First-principles data

According to RPBE//rev-vdW-DF2, CH$_{3}$CH$_{2}$I* → C$_{2}$H$_{5}$* + I* on Ru(0001) with 3.1 nm⁻² of preadsorbed N,N'-dimethylacetamidinate (1.59 nm² cell, Me-amd: N,N'-dimethylacetamidinate) has a reverse activation energy relative to the separately adsorbed products of 1.46 eV.
According to optB88-vdW//rev-vdW-DF2, the reaction CH$_{3}$C(O)CHC(CH$_{2}$)O* → CH$_{3}$C(O)CHCCH$_{2}$* + O* on Si-terminated IrSi(011) (axes b < a < c) precovered with 15.3 Si per nm² (slab cell with a surface area of 1.57 nm²) (remark: the same calculation in rev-vdW-DF2 missed its lab check on clean surfaces' barriers; the surface itself rearranges; the barrier may be too high, as the path starts above the reactants' lowest state; the layer is metastable) has a reverse activation energy relative to the separately adsorbed products of 2.23 eV.
According to r2SCAN+rVV10//rev-vdW-DF2, the surface step Al(CH$_{3}$)$_{3}$(ads) → Al(CH$_{3}$)$_{2}$(ads) + CH$_{3}$(ads) on Al/Ni-terminated NiAl(110) with a preadsorbed acac coverage of 2.4 nm⁻² (1.64 nm² cell, acac: acetylacetonate) (remark: the same calculation in rev-vdW-DF2 missed its lab check on clean surfaces' barriers) has a reverse activation energy relative to the separately adsorbed products of 0.85 eV.
According to rev-vdW-DF2, cleavage of SiHCl$_{3}$* into SiHCl$_{2}$* and Cl* on CoSi(100) with Co/Si termination and 1.9 preadsorbed EtCp per nm² (slab cell with a surface area of 1.56 nm²) (remark: this method missed its lab check on clean surfaces' barriers; DFT didn't follow the whole path) has a reverse activation energy relative to the separately adsorbed products of 1.44 eV.
According to RPBE//rev-vdW-DF2, the surface reaction N$_{2}$H$_{4}$(ads) → 2 NH$_{2}$(ads) on Mo(321) with 2.4 preadsorbed Cp ligands per nm² (slab cell with a surface area of 1.67 nm²) (remark: the layer rearranges into a lower form than its reference; the layer has a lower arrangement that the search missed) has a reverse activation energy relative to the separately adsorbed products of 3.68 eV.
At the r2SCAN+rVV10//rev-vdW-DF2 level, the reaction SiH2Cl2* → SiH2Cl* + Cl* on Si-terminated C54-TiSi2(111) precovered with 10.3 CH3 per nm² (1.36 nm² cell) (remark: the same calculation in rev-vdW-DF2 missed its lab check on clean surfaces' barriers; the surface itself rearranges; the layer rearranges into a higher form than its reference, and a lower one may exist; an adsorbed state may be short-lived; the layer has a lower arrangement that the search missed; the layer rearranges into a lower form than its reference; may include a further rebuilding of the surface; the barrier may be too low, as DFT didn't follow the whole path) shows a reverse activation energy relative to the separately adsorbed products of 1.50 eV.